DFT results

At the HSE06 on r²SCAN geometries level, an O atom (bonded to 3 In and 1 Zn; 3.16 Å from the defect) at interstitial H (charge -1; as a hydroxyl; nearest metals Zn at 2.3 Å, In at 2.5 Å, In at 2.6 Å, In at 3.0 Å and Ga at 3.5 Å) in amorphous InGaZnO4 with a low mass density of 5.53 g cm⁻³ (remark: such values missed their lab check; a learned potential made the glass; metals trap two of the electrons, and in HSE06 such forms are almost never as stable as charge +1; includes a lasting rearrangement of the glass) shows a quadrupole coupling C_Q of ¹⁷O of 1.98 MHz.
At the HSE06 level, an O atom (bonded to 1 Al at 1.80 Å, 1 Ga at 1.83 Å and 1 In at 2.14 Å; 2.6 Å from the defect's centre; 0.4 Å into the amorphous Al2O3 from the interface) at an O vacancy with added F (charge +1; 2.3 Å into the amorphous Al2O3 from the interface) in a stack of amorphous Al2O3 film on amorphous InGaZnO4 (remark: one small model of the interface) shows an intrinsic-atomic-orbital (IAO) charge of O (ground state) of -0.82 e.
At the PBEsol level, Cd-doped Pbcn HfO2 (9.38 cat.% Cd) with compensating O vacancies on 4.69% of O sites (zero stress, one Hf29Cd3O61 special quasirandom structure (SQS)) (remark: not checked against measurements) shows an energy relative to the polar Pca21 phase of 145.9 meV per formula unit.
According to PBEsol on HSE06 geometries, the vacancy-H pair (Va(C)–H(i)) in cubic diamond (C) (charge 0, spin 3/2, about C3v symmetry, nucleus: H with 1 C at 1.12 Å, part of the defect, 1.95 Å from the atom with the most spin) (remark: a state with opposed spins is lower; not HSE06's ground state) has an isotropic ¹H hyperfine coupling a of 14.3 MHz, an axial ¹H hyperfine coupling b (A∥ = a + 2b) of 6.28 MHz and a net spin on the atom (in its Voronoi cell) of 0.189 electrons.
At the PBEsol level, polar orthorhombic (Pca21) HfO2 with uncompensated vacancies on 4.69% of the O sites (stress-free, Hf32O61 cell) (remark: not checked against measurements) shows a Hill bulk modulus of 205 GPa and a Hill shear modulus of 109 GPa.
According to rev-vdW-DF2//r²SCAN+rVV10, the etch step *MoO + *O → MoO2(g) (the Mo is an adatom, and takes O from the terrace) on Mo(110) with 8.0 O per nm² on its terrace (1.12 nm² cell) (remark: not checked against measurements; the initial surface has a lower form; the open-shell product is less sure) has a reaction energy (to the separated products) of 4.70 eV.
At the ωB97M-V/SMD//B3LYP-D4 level, the transition state in the aqueous cleavage of the Ge-O bond of Ge(GeH3)3-OH (a cluster model of germanium) by HCl (3 further explicit waters, etchant at 1 mol/L, its parts already together, direct path with no adduct; at this point: Ge-Cl forms, Ge-O breaks and 2 H transfers) shows a Ge-O Wiberg bond order (bond to the leaving group) of 0.60, an intrinsic atomic orbital charge on the central Ge of 0.39 e, an intrinsic atomic orbital charge on the leaving O of -0.85 e and a Ge-Cl Wiberg bond order (forming bond) of 0.13.
According to ωB97M-V without VV10//ωB97X-D3(BJ), gaseous TaF5(NCMe) (name: (acetonitrile)pentafluorotantalum) has a dipole moment of 8.52 D.
At the rev-vdW-DF2 level, CHC* dissociation to C2* + H* over Si-terminated TiSi(210) (lattice constants b < c < a) (remark: this method missed its lab check) shows an activation barrier from the adsorbed reactant of 1.13 eV.
At the r2SCAN level, wurtzite AlN doped with 25% Gd on the cation sites (zero stress, one Al36Gd12N48 special quasirandom structure (SQS)) shows a static permittivity perpendicular to c (at fixed strain) of 10.24 and a static permittivity along c (at fixed strain) of 12.63.
According to ωB97M-V/SMD//B3LYP-D4, TS2 (Ga–P hydrolysis by H2O, GaP model cluster Ga(OH)2(H2O)-PH2, aqueous phase) (4 further explicit waters, in pure water, hydrolysis; at this point: Ga-P breaks) has a Ga-P Wiberg bond order (bond to the leaving group) of 0.32, an intrinsic atomic orbital charge on the central Ga of 1.25 e and an intrinsic atomic orbital charge on the leaving P of 0.18 e.
According to ωB97M-V//ωB97X-D3(BJ), the gas-phase ion-pair formation e⁻ + GaCl3(NCMe) → GaCl2(NCMe)⁺ + Cl⁻ + e⁻ (NCMe: acetonitrile) (remark: not checked against measurements) has a thermochemical threshold energy at 0 K of 7.15 eV.
At the binary-encounter-Bethe (BEB) theory on Hartree-Fock orbitals with an ωB97M-V threshold level, gaseous ZrCl2 (name: zirconium dichloride) (remark: not checked against measurements; its ionization threshold is unsure; Hartree-Fock's electronic state may differ from DFT's) shows a total electron-impact ionization cross section at 50 eV of 10.8 Å², a total electron-impact ionization cross section at 70 eV of 11.1 Å², a total electron-impact ionization cross section at 100 eV of 10.5 Å², a total electron-impact ionization cross section at 200 eV of 8.10 Å², a total electron-impact ionization cross section at 500 eV of 4.64 Å² and a total electron-impact ionization cross section at 1000 eV of 2.78 Å².
At the harmonic transition-state theory on r²SCAN+rVV10//rev-vdW-DF2 level, the reaction CH3OH* → CH3O* + H* on Ir(111) (remark: the same calculation in rev-vdW-DF2 missed its lab check on barriers) shows a log10 of the forward rate constant in s⁻¹ (200 °C) of 6.2, a log10 of the forward rate constant in s⁻¹ (300 °C) of 7.3, a log10 of the forward rate constant in s⁻¹ (400 °C) of 8.0, a log10 of the backward rate constant in s⁻¹ (300 °C, per site at unit coverages) of 7.3 and a log10 of the reaction probability per collision from the gas (300 °C) of -1.7.
At the transition-state theory on r²SCAN+rVV10 level, the reaction [C2H5O]* + Ru(dmbd)(CO)3 → [C2H5O]Ru(dmbd)(CO)2* + CO (Ru(dmbd)(CO)3 = tricarbonyl(2,3-dimethylbutadiene)ruthenium) at a full inhibitor layer of ethanol (bound by EtOH → C2H5O* + ½ H2; 5.7 per nm²), less one molecule per cell, on bare Ru(0001) (1.57 nm² cell, gas at 10 Pa) (remark: not checked against measurements; from a constrained structure, not a true saddle; the top may be a constrained point on the way into the layer; with estimated vibrations) shows a Arrhenius activation energy of the reaction from the adsorbed state (250 °C) of 1.05 eV, a log10 of the prefactor of the reaction from the adsorbed state in s⁻¹ (250 °C) of 12.1, a log10 of the rate constant of the reaction from the adsorbed state in s⁻¹ (250 °C) of 1.9, a log10 of the reverse rate constant in s⁻¹ (250 °C) of -9.2 and a log10 of the reaction probability per collision (250 °C) of -13.4.
At the RPBE//r²SCAN+rVV10 level, the removal of one surface atom as GeBr(g) on initially bare Si0.5Ge0.5(100), with buckled dimers (p(2×2)), after adsorbing 6.5 Br per nm² (1.23 nm^2 surface supercell) (remark: not checked against measurements; an upper bound; one random arrangement of the alloy) shows a removal energy (at the easiest site found, with any ligands taken from the surface) of 3.13 eV.
According to harmonic transition-state theory on rev-vdW-DF2, the dissociation of AlH(N(CH3)3)* into Al(N(CH3)3)* and H* on Al/Ir-terminated IrAl(110) (remark: this method missed its lab check on barriers) has a log10 of the backward rate constant in s⁻¹ (300 °C, per site at unit coverages) of 9.6.
At the HSE06 on r²SCAN+rVV10 geometries level, rock salt AlN with B on 4.17% of the cation sites (stress-free, one quasi-random Al46B2N48 cell) (remark: not checked against measurements) shows a highest filled level relative to the wurtzite phase's (aligned at the anions) of 0.87 eV and a lowest empty level relative to the wurtzite phase's (aligned at the anions) of 0.04 eV.
According to HSE06, interstitial H in amorphous In-Zn oxide (In:Zn = 1:5) (remark: a learned potential made the glass; not checked against measurements; some of its traps are shallow in r2SCAN, and may ionise in a larger cell) has a standard deviation over sites of the energy as a hydroxyl beside two trapped electrons less that as a hydride (charge -1) of 0.38 eV.
According to PBEsol ΔSCF on r²SCAN+rVV10 geometries, an O atom (in C12H29HfO4; bonded to C and Hf; one of 3 alike) of reacted Hf(OiPr)4 (turned into C12H29HfO4 (with H from the slab, on O)) on hydroxylated α-cristobalite SiO2(101) (single silanols, 4.9 OH/nm²) (coverage 0.61 × 10¹⁴ cm⁻²) (remark: its lab check passed, but had no case like this; other products may be lower) has a core-level O 1s binding energy (from the vacuum level of the adsorbate-free surface, calibrated to one measured line) of 536.14 eV and a core-level O 1s binding-energy shift (relative to the substrate's own line) of -1.80 eV.
At the r2SCAN level, an O atom (bonded to 3 In and 1 Zn; 2.28 Å from the defect) at interstitial H (charge +1; as a hydroxyl; nearest metals Zn at 2.5 Å, In at 2.6 Å, In at 2.6 Å, Zn at 2.6 Å and Zn at 2.9 Å) in amorphous In-Zn oxide (In:Zn = 1:1) (remark: such values missed their lab check; a learned potential made the glass; includes a lasting rearrangement of the glass) shows a quadrupole coupling C_Q of ¹⁷O of -1.93 MHz and a field-gradient asymmetry η of 0.88.
At the HSE06 level, Ge in an interstitial position in cubic Y2O3 (minimum-energy geometry along the jump path) (remark: not checked against measurements) shows a lowest principal value of the elastic dipole (positive if it expands the crystal) (charge +4, Fermi level at the valence band top) of 19.6 eV, a middle principal value of the elastic dipole (positive if it expands the crystal) (charge +4, Fermi level at the valence band top) of 21.2 eV and a highest principal value of the elastic dipole (positive if it expands the crystal) (charge +4, Fermi level at the valence band top) of 24.3 eV.
At the DD-r²SCAN level, Cr substituting for Hf in baddeleyite-type HfO2 (spin state with total moment 3 μB for defect charge -1 and 4 μB for defect charge -2) shows a transition level above valence band (-1/-2) of 5.04 eV and a transition level below conduction band (-1/-2) of 1.54 eV.
At the PBEsol ΔSCF on r²SCAN+rVV10 geometries level, an F atom (bonded to Al of the surface) of reacted CF2 (split into CF (on Al and O) and F (on Al)) on bare α-Al2O3(0001) (coverage 0.73 per nm²) (remark: its lab check passed, but had no case like this; other products may be lower) shows a core-level F 1s binding energy (from the vacuum level of the adsorbate-free surface, calibrated to one measured line) of 689.70 eV.